DFT-r2SCAN predicts that NiPd4In5 (space group P4/mmm) has an unscreened Drude plasma frequency ħω_p of 7.40 eV, a lowest of the three principal unscreened plasma energies of 7.02 eV, a position of the lowest plasmon resonance of 11.68 eV, a negative of the ratio of the real to the imaginary part of the permittivity at 633 nm of 0.23, a solar absorptance of an opaque sample of 33 % and a light transmittance τv of a 10 nm layer of 40 %.

DFT-r2SCAN predicts that Ag5Zn6 (space group Immm) has an unscreened Drude plasma frequency ħω_p of 7.19 eV, a lowest of the three principal unscreened plasma energies of 6.45 eV, a position of the lowest plasmon resonance of 8.44 eV, a negative of the ratio of the real to the imaginary part of the permittivity at 633 nm of 1.5, a solar absorptance of an opaque sample of 20 % and a light transmittance τv of a 10 nm layer of 28 %.

DFT-r2SCAN predicts that Sr2InSn (space group P21/m) has an unscreened Drude plasma frequency ħω_p of 2.13 eV, a lowest of the three principal unscreened plasma energies of 1.08 eV, a position of the lowest plasmon resonance of 10.69 eV, a solar absorptance of an opaque sample of 56 %, a light transmittance τv of a 10 nm layer of 28 % and a hyperbolic bandwidth of 0.31 eV.

DFT-r2SCAN gives Ca3Cu4Ga2 (space group C2/m) an unscreened Drude plasma frequency ħω_p of 3.87 eV, a lowest of the three principal unscreened plasma energies of 3.08 eV, a position of the lowest plasmon resonance of 11.81 eV, a negative of the ratio of the real to the imaginary part of the permittivity at 633 nm of 0.52, a solar absorptance of an opaque sample of 32 % and a light transmittance τv of a 10 nm layer of 30 %.

DFT-r2SCAN predicts that MgIr5Zn6 (space group Immm) has an unscreened Drude plasma frequency ħω_p of 4.69 eV, a lowest of the three principal unscreened plasma energies of 4.22 eV, a position of the lowest plasmon resonance of 19.45 eV, a negative of the ratio of the real to the imaginary part of the permittivity at 633 nm of 0.21, a solar absorptance of an opaque sample of 39 % and a light transmittance τv of a 10 nm layer of 24 %.

DFT-r2SCAN predicts that Zr2Mn3Al (space group P63/mmc) has an unscreened Drude plasma frequency ħω_p of 1.96 eV, a position of the lowest plasmon resonance of 16.33 eV, a negative of the ratio of the real to the imaginary part of the permittivity at 633 nm of 0.12, a solar absorptance of an opaque sample of 42 %, a light transmittance τv of a 10 nm layer of 22 % and an avg. Im ε_inter for λ from 800 to 2500 nm of 42.

DFT-r2SCAN gives Ca2AgIn (space group Fm-3m) an unscreened Drude plasma frequency ħω_p of 5.45 eV, a position of the lowest plasmon resonance of 10.47 eV, a negative of the ratio of the real to the imaginary part of the permittivity at 633 nm of 0.42, a solar absorptance of an opaque sample of 34 %, a light transmittance τv of a 10 nm layer of 49 % and an avg. Im ε_inter for λ from 800 to 2500 nm of 17.

DFT-r2SCAN gives CaPd2Al3 (space group P6/mmm) an unscreened Drude plasma frequency ħω_p of 4.32 eV, a lowest of the three principal unscreened plasma energies of 3.64 eV, a position of the lowest plasmon resonance of 14.52 eV, a negative of the ratio of the real to the imaginary part of the permittivity at 633 nm of 1.2, a solar absorptance of an opaque sample of 30 % and a light transmittance τv of a 10 nm layer of 40 %.

DFT-r2SCAN gives Mn3S4 (space group Fd-3m) an unscreened Drude plasma frequency ħω_p of 1.95 eV, a position of the lowest plasmon resonance of 19.75 eV, a solar absorptance of an opaque sample of 66 %, a light transmittance τv of a 10 nm layer of 56 % and an avg. Im ε_inter for λ from 800 to 2500 nm of 10.

DFT-r2SCAN predicts that V4BC2 (space group Cmcm) has an unscreened Drude plasma frequency ħω_p of 2.69 eV, a lowest of the three principal unscreened plasma energies of 2.45 eV, a position of the lowest plasmon resonance of 12.29 eV, a negative of the ratio of the real to the imaginary part of the permittivity at 633 nm of 0.00, a solar absorptance of an opaque sample of 42 % and a light transmittance τv of a 10 nm layer of 23 %.

r2SCAN+rVV10 gives AgSn4Se8 (space group R-3m) an unscreened Drude plasma frequency ħω_p of 2.72 eV, a lowest of the three principal unscreened plasma energies of 2.13 eV, a position of the lowest plasmon resonance of 1.00 eV, an interband transition threshold of 0.46 eV, an extent of the optically clear region above the plasmon energy of 0.00 eV and a solar absorptance of an opaque sample of 70 %.

DFT-r2SCAN predicts that CaRu2Sb2 (space group I4/mmm) has an unscreened Drude plasma frequency ħω_p of 3.63 eV, a lowest of the three principal unscreened plasma energies of 3.23 eV, a position of the lowest plasmon resonance of 15.72 eV, a solar absorptance of an opaque sample of 53 %, a light transmittance τv of a 10 nm layer of 30 % and a hyperbolic bandwidth of 0.00 eV.

DFT-r2SCAN predicts that Zr2Ni4AlSi3 (space group P-4m2) has an unscreened Drude plasma frequency ħω_p of 4.39 eV, a lowest of the three principal unscreened plasma energies of 3.95 eV, a position of the lowest plasmon resonance of 18.54 eV, a solar absorptance of an opaque sample of 46 %, a light transmittance τv of a 10 nm layer of 31 % and a hyperbolic bandwidth of 0.00 eV.

DFT-r2SCAN predicts that SrLaCu10 (space group Pmmm) has an unscreened Drude plasma frequency ħω_p of 4.59 eV, a lowest of the three principal unscreened plasma energies of 3.67 eV, a position of the lowest plasmon resonance of 8.09 eV, a negative of the ratio of the real to the imaginary part of the permittivity at 633 nm of 0.86, a solar absorptance of an opaque sample of 30 % and a light transmittance τv of a 10 nm layer of 40 %.

DFT-r2SCAN predicts that Sr2RhIrIn4 (space group Amm2) has an unscreened Drude plasma frequency ħω_p of 4.23 eV, a lowest of the three principal unscreened plasma energies of 3.04 eV, a position of the lowest plasmon resonance of 11.81 eV, a negative of the ratio of the real to the imaginary part of the permittivity at 633 nm of 0.33, a solar absorptance of an opaque sample of 42 % and a light transmittance τv of a 10 nm layer of 36 %.

DFT-r2SCAN predicts that Rh12Ir3Pt (space group P4/mmm) has an unscreened Drude plasma frequency ħω_p of 7.69 eV, a lowest of the three principal unscreened plasma energies of 7.11 eV, a position of the lowest plasmon resonance of 9.06 eV, a negative of the ratio of the real to the imaginary part of the permittivity at 633 nm of 1.0, a solar absorptance of an opaque sample of 17 % and a light transmittance τv of a 10 nm layer of 10 %.

DFT-r2SCAN predicts that BaMgZn2Si2 (space group P-3m1) has an unscreened Drude plasma frequency ħω_p of 2.34 eV, a lowest of the three principal unscreened plasma energies of 2.09 eV, a position of the lowest plasmon resonance of 12.03 eV, a solar absorptance of an opaque sample of 52 %, a light transmittance τv of a 10 nm layer of 18 % and a hyperbolic bandwidth of 0.00 eV.

DFT-r2SCAN predicts that NaCl-type MnN has an unscreened Drude plasma frequency ħω_p of 6.24 eV, a position of the lowest plasmon resonance of 10.78 eV, a negative of the ratio of the real to the imaginary part of the permittivity at 633 nm of 0.79, a solar absorptance of an opaque sample of 38 %, a light transmittance τv of a 10 nm layer of 45 % and an avg. Im ε_inter for λ from 800 to 2500 nm of 18.

DFT-r2SCAN gives La3ZnAl2 (space group P-3m1) an unscreened Drude plasma frequency ħω_p of 2.75 eV, a lowest of the three principal unscreened plasma energies of 2.70 eV, a position of the lowest plasmon resonance of 11.89 eV, a negative of the ratio of the real to the imaginary part of the permittivity at 633 nm of 0.02, a solar absorptance of an opaque sample of 39 % and a light transmittance τv of a 10 nm layer of 17 %.

DFT-r2SCAN predicts that SrAuZn2Si (space group Imm2) has an unscreened Drude plasma frequency ħω_p of 5.43 eV, a lowest of the three principal unscreened plasma energies of 4.86 eV, a position of the lowest plasmon resonance of 13.09 eV, a negative of the ratio of the real to the imaginary part of the permittivity at 633 nm of 0.16, a solar absorptance of an opaque sample of 41 % and a light transmittance τv of a 10 nm layer of 25 %.

DFT-r2SCAN gives Sr2Pt4BiAs3 (space group P-4m2) an unscreened Drude plasma frequency ħω_p of 3.85 eV, a lowest of the three principal unscreened plasma energies of 2.82 eV, a position of the lowest plasmon resonance of 13.12 eV, a negative of the ratio of the real to the imaginary part of the permittivity at 633 nm of 0.22, a solar absorptance of an opaque sample of 44 % and a light transmittance τv of a 10 nm layer of 40 %.

DFT-r2SCAN predicts that MoZn5Al8 (space group I-4m2) has an unscreened Drude plasma frequency ħω_p of 3.94 eV, a lowest of the three principal unscreened plasma energies of 3.44 eV, a position of the lowest plasmon resonance of 15.68 eV, a solar absorptance of an opaque sample of 35 %, a light transmittance τv of a 10 nm layer of 9 % and a hyperbolic bandwidth of 0.00 eV.

DFT-r2SCAN predicts that TiPdCuGa (space group F-43m) has an unscreened Drude plasma frequency ħω_p of 3.25 eV, a position of the lowest plasmon resonance of 14.52 eV, an interband transition threshold of 0.45 eV, a solar absorptance of an opaque sample of 49 %, a light transmittance τv of a 10 nm layer of 33 % and an avg. Im ε_inter for λ from 800 to 2500 nm of 30.

DFT-r2SCAN gives TiNb2Ir9 (space group P4/mmm) an unscreened Drude plasma frequency ħω_p of 5.37 eV, a lowest of the three principal unscreened plasma energies of 5.15 eV, a solar absorptance of an opaque sample of 39 %, a light transmittance τv of a 10 nm layer of 9 %, a hyperbolic bandwidth of 0.00 eV and an avg. Im ε_inter for λ from 800 to 2500 nm of 30.

DFT-r2SCAN predicts that YbB12 (space group Fm-3m) has an unscreened Drude plasma frequency ħω_p of 1.80 eV, a solar absorptance of an opaque sample of 58 %, a light transmittance τv of a 10 nm layer of 43 % and an avg. Im ε_inter for λ from 800 to 2500 nm of 21.

DFT-r2SCAN predicts that CaYPd2In4 (space group Amm2) has an unscreened Drude plasma frequency ħω_p of 4.23 eV, a lowest of the three principal unscreened plasma energies of 3.98 eV, a position of the lowest plasmon resonance of 12.00 eV, a negative of the ratio of the real to the imaginary part of the permittivity at 633 nm of 0.20, a solar absorptance of an opaque sample of 41 % and a light transmittance τv of a 10 nm layer of 26 %.

DFT-r2SCAN gives Mg4PtAg2 (space group R-3m) an unscreened Drude plasma frequency ħω_p of 5.75 eV, a lowest of the three principal unscreened plasma energies of 4.87 eV, a position of the lowest plasmon resonance of 8.44 eV, a negative of the ratio of the real to the imaginary part of the permittivity at 633 nm of 0.89, a solar absorptance of an opaque sample of 28 % and a light transmittance τv of a 10 nm layer of 27 %.

DFT-r2SCAN predicts that MgRh4Zn2Sn (space group P4/mmm) has an unscreened Drude plasma frequency ħω_p of 5.65 eV, a lowest of the three principal unscreened plasma energies of 5.59 eV, a position of the lowest plasmon resonance of 18.05 eV, a solar absorptance of an opaque sample of 42 %, a light transmittance τv of a 10 nm layer of 26 % and a hyperbolic bandwidth of 0.00 eV.

DFT-r2SCAN gives RhPd6Pt (space group P4/mmm) an unscreened Drude plasma frequency ħω_p of 6.06 eV, a lowest of the three principal unscreened plasma energies of 5.69 eV, a position of the lowest plasmon resonance of 7.85 eV, a negative of the ratio of the real to the imaginary part of the permittivity at 633 nm of 0.91, a solar absorptance of an opaque sample of 23 % and a light transmittance τv of a 10 nm layer of 19 %.

DFT-r2SCAN predicts that BaRhIn (space group C2/m) has an unscreened Drude plasma frequency ħω_p of 3.13 eV, a lowest of the three principal unscreened plasma energies of 2.06 eV, a position of the lowest plasmon resonance of 9.63 eV, a negative of the ratio of the real to the imaginary part of the permittivity at 633 nm of 0.19, a solar absorptance of an opaque sample of 45 % and a light transmittance τv of a 10 nm layer of 36 %.

DFT-r2SCAN gives Ca2Pd2Cu (space group C2/c) an unscreened Drude plasma frequency ħω_p of 3.98 eV, a lowest of the three principal unscreened plasma energies of 3.68 eV, a position of the lowest plasmon resonance of 7.86 eV, a negative of the ratio of the real to the imaginary part of the permittivity at 633 nm of 0.34, a solar absorptance of an opaque sample of 43 % and a light transmittance τv of a 10 nm layer of 38 %.

DFT-r2SCAN gives Sc3ZrRu2 (space group P4/mmm) an unscreened Drude plasma frequency ħω_p of 4.51 eV, a lowest of the three principal unscreened plasma energies of 3.21 eV, a position of the lowest plasmon resonance of 12.49 eV, a negative of the ratio of the real to the imaginary part of the permittivity at 633 nm of 0.03, a solar absorptance of an opaque sample of 42 % and a light transmittance τv of a 10 nm layer of 28 %.